Computed values

1. zincite (ZnO), Pd_Zn, defect charge +1, spin moment 3 μB, concentration 1·10²⁰ cm⁻³, RTA solution at T = 300 K, neglecting scattering by free electrons and holes: PBEsol (partly with r2SCAN force constants) + T-matrix and Boltzmann transport (remark: the same calculation in r2SCAN missed its lab check on dopants that give free carriers; the defect's scattering is probably a little low; leaves out scattering by the defect's spin or reorientation) frequency at which the cumulative κL reaches 50% of its total 2.2 THz, phonon mean free path ℓ at which the normalised accumulated κ is 50% 80 nm